r2SCAN on r2SCAN+rVV10 geometries run on am-SiO2 with a surface OH concentration of 4.1 per nm², Si atom (in C6H16NSi; bonded to 2 H and N, and to O of the surface) of reacted SiH3(NiPr2) (split into C6H16NSi (on O) and H (on Si)), adsorbate coverage of 0.69 per nm² (remark: one small patch, and a learned potential made the glass; the surface is metastable, as it has a lower form; other products may be lower) finished: Bader charge of Si (ground state) = 2.88 e, Bader charge of Si (with the core hole, counting its charge) = 2.45 e, adsorbate's gain of Bader electrons with the core hole (which overstates the charge transfer) = 0.23
r2SCAN on r2SCAN+rVV10 geometries run on dimerized Si(100) (2×1) with a monolayer of Cl, one on each dimer atom, surface Si atom (bonded to Cl and 3 Si; 1.9 Å below the adsorbate-free surface's top heavy atom; one of 2 alike) beside reacted GaEt3 (split into C4H10ClGa (with Cl from the slab, with no bond to the surface) and C2H5 (on Si)), adsorbate coverage of 0.85 per nm² (remark: other products may be lower) finished: Bader charge of Si (ground state) = 0.67 e, Bader charge of Si (with the core hole, counting its charge) = -0.50 e
r2SCAN on r2SCAN+rVV10 geometries run on bare β-Si3N4 (0001) surface, surface Si atom (bonded to 3 N, and to N of the adsorbate; 0.2 Å below the adsorbate-free surface's top heavy atom) beside intact adsorbed SiMe3(NMe2), adsorbate coverage of 0.67 per nm² (remark: the surface is metastable, as it has a lower form; at best metastable, as a reacted form is lower) finished: Bader charge of Si (ground state) = 3.02 e, Bader charge of Si (with the core hole, counting its charge) = 2.87 e
r2SCAN on r2SCAN+rVV10 geometries run on hydroxyl-covered monoclinic HfO2(-111) with OH densities of 2.3 nm⁻² (terminal) and 2.3 nm⁻² (bridging), Si atom (bonded to H and 3 C) of intact adsorbed SiHMe3, adsorbate coverage of 0.76 per nm² finished: Bader charge of Si (ground state) = 2.75 e, Bader charge of Si (with the core hole, counting its charge) = 1.81 e, adsorbate's gain of Bader electrons with the core hole (which overstates the charge transfer) = 0.12
r2SCAN run on niobium subnitride (space group P-31m), vacancy-assisted Si migration, substituting for Nb, as a complex with a vacant Nb site finished: Bader charge of Si (at the transition state) = -0.21 e, magnetic moment of Si (at the transition state) = 0.0 μB, relaxation volume (at the transition state) = -3.8 Å³, shortest Si-N distance (at the transition state) = 2.08 Å, shortest Si-Nb distance (at the transition state) = 2.51 Å
r2SCAN on r2SCAN+rVV10 geometries run on distorted, bare (100) slab of cubic TaN, Si atom (in C3H9Si; bonded to 3 C, and to Ta of the surface) of reacted SiMe3(NHSiMe3) (split into C3H10NSi (on Ta) and C3H9Si (on Ta)), adsorbate coverage of 0.65 per nm² (remark: the thin slab distorts; the surface is metastable, as it has a lower form; other products may be lower) finished: Bader charge of Si (ground state) = 1.80 e, Bader charge of Si (with the core hole, counting its charge) = 1.13 e, adsorbate's gain of Bader electrons with the core hole (which overstates the charge transfer) = 0.66
r2SCAN on r2SCAN+rVV10 geometries run on gaseous tris(trimethylsilyl)antimony (Sb(SiMe3)3), Si atom (bonded to 3 C and Sb; one of 3 alike), isolated, in vacuum finished: Bader charge of Si (ground state) = 2.21 e, Bader charge of Si (with the core hole, counting its charge) = 1.22 e
r2SCAN on r2SCAN+rVV10 geometries run on bare CoSi2(111), ending in a Si-Co-Si trilayer, surface Si atom (bonded to 2 Co and 3 Si, and to F of the adsorbate; level with the adsorbate-free surface's top heavy atom) beside reacted F2 (split into 2 × F (on Si)), coverage 0.91 per nm² (remark: other products may be lower) finished: Bader charge of Si (ground state) = 1.12 e, Bader charge of Si (with the core hole, counting its charge) = 0.34 e
r2SCAN on r2SCAN+rVV10 geometries run on clean Mo(110) surface, Si atom (in SiH; bonded to H, and to 3 Mo of the surface) of reacted SiH2Cl2 (split into SiH2 (on Mo) and 2 × Cl (on Mo)), adsorbate coverage of 0.89 per nm² (remark: other products may be lower) finished: Bader charge of Si (ground state) = 0.75 e, Bader charge of Si (with the core hole, counting its charge) = -0.09 e, adsorbate's gain of Bader electrons with the core hole (which overstates the charge transfer) = 1.51
r2SCAN on r2SCAN+rVV10 geometries run on bare RuAl (110) substrate, Si atom (bonded to O and 3 C) of intact adsorbed SiMe3(OH), adsorbate coverage of 1.00 per nm² finished: Bader charge of Si (ground state) = 2.89 e
r2SCAN on r2SCAN+rVV10 geometries run on bare TiN (100) substrate, Si atom (bonded to N and 3 C) of intact adsorbed trimethyl(pyrrolidino)silane, adsorbate coverage of 0.86 per nm² finished: Bader charge of Si (ground state) = 2.85 e
r2SCAN on r2SCAN+rVV10 geometries run on clean NiSi(010) surface (indexed in Pnma with b as the shortest axis), Si atom (bonded to 3 H, and to 2 Ni and Si of the surface) of intact adsorbed SiH3, adsorbate coverage of 0.89 per nm² (remark: the thin slab distorts; the surface is metastable, as it has a lower form; at best metastable, as a reacted form is lower) finished: Bader charge of Si (ground state) = 1.62 e, Bader charge of Si (with the core hole, counting its charge) = 0.37 e, adsorbate's gain of Bader electrons with the core hole (which overstates the charge transfer) = 1.21
r2SCAN on r2SCAN+rVV10 geometries run on clean Ru(0001) surface, Si atom (bonded to 3 H and N) of intact adsorbed SiH3(NiPr2), adsorbate coverage of 0.99 per nm² (remark: at best metastable, as a reacted form is lower) finished: Bader charge of Si (ground state) = 2.71 e
r2SCAN run on Al1 N1 Ti2 (space group P6_3/mmc), Si-on-N substitution (Si_{N}) finished: Bader charge of Si = -1.48 e, magnetic moment of Si = 0.0 μB, relaxation volume = 17.3 Å³, shortest Si-Ti distance = 2.28 Å
r2SCAN run on 4H-carborundum, defect pair of a Mg-on-Si substitution and a H interstitial (Mg_{Si}–H_{i}), 4H phase, q = -1, Si lattice site with 4 Si–C distances of 1.88–1.89 Å finished: Bader charge of Si (mean over 2 atoms 3.1 Å from the defect's centre) = 2.75 e, Bader charge of Si (mean over 3 atoms 3.3 Å from the defect's centre) = 2.75 e, Bader charge of C (mean over 2 atoms 3.3 Å from the defect's centre) = -2.73 e, Bader charge of C (one atom 3.5 Å from the defect's centre) = -2.74 e, Bader charge of Si (mean over 2 atoms 3.5 Å from the defect's centre) = 2.73 e
r2SCAN on r2SCAN+rVV10 geometries run on bare C54-TiSi2(001), surface Si atom (bonded to 2 Si and 4 Ti, and to B of the adsorbate; level with the adsorbate-free surface's top heavy atom) beside intact adsorbed BF3, coverage 0.64 per nm² (remark: the thin slab distorts; the surface is metastable, as it has a lower form) finished: Bader charge of Si (ground state) = -0.03 e, Bader charge of Si (with the core hole, counting its charge) = -1.04 e
r2SCAN run on sinoite (disilicon dinitride oxide), defect pair of a B-on-Si substitution and an O vacancy (B_{Si}–V_{O}), charge -1, atom: Si with 3 N at 1.84 to 1.86 Å, 1.3 Å from the defect (remark: the vacancy's electrons may be shared out unevenly) finished: Bader charge of Si (ground state) = 1.66 e, change in the Bader charge of Si (from the perfect crystal) = -1.47 e
r2SCAN on r2SCAN+rVV10 geometries run on am-InGaZnO4 with a surface OH concentration of 6.9 per nm², Si atom (in a molecule with no bond to the surface; bonded to N and 3 C; one of 2 alike) of intact adsorbed SiMe3(NHSiMe3), adsorbate coverage of 0.86 per nm² (remark: one small patch, and a learned potential made the glass; the surface is metastable, as it has a lower form) finished: Bader charge of Si (ground state) = 2.85 e, Bader charge of Si (with the core hole, counting its charge) = 2.10 e, adsorbate's gain of Bader electrons with the core hole (which overstates the charge transfer) = 0.09, range of the initial-state Si 2p3/2 shifts over the like atoms (highest less lowest) = 0.09 eV
r2SCAN on r2SCAN+rVV10 geometries run on Ir(111) slab with a p(2×2) array of O adatoms in threefold fcc positions (¼ monolayer), Si atom (bonded to 4 Cl) of intact adsorbed SiCl4, adsorbate coverage of 0.98 per nm² (remark: at best metastable, as a reacted form is lower) finished: Bader charge of Si (ground state) = 2.89 e, Bader charge of Si (with the core hole, counting its charge) = 2.08 e, adsorbate's gain of Bader electrons with the core hole (which overstates the charge transfer) = 0.64
r2SCAN on r2SCAN+rVV10 geometries run on clean Cu(111) surface, Si atom (bonded to O and 3 C) of intact adsorbed SiMe3(OMe), adsorbate coverage of 1.14 per nm² finished: Bader charge of Si (ground state) = 2.89 e
r2SCAN on r2SCAN+rVV10 geometries run on clean Rh(111) surface, Si atom (in C6H18N3Si; bonded to 3 N, and to 2 Rh of the surface) of reacted SiH(NMe2)3 (split into C6H18N3Si (on Rh) and H (on Rh)), adsorbate coverage of 1.01 per nm² (remark: other products may be lower) finished: Bader charge of Si (ground state) = 2.51 e, Bader charge of Si (with the core hole, counting its charge) = 1.94 e, adsorbate's gain of Bader electrons with the core hole (which overstates the charge transfer) = 1.19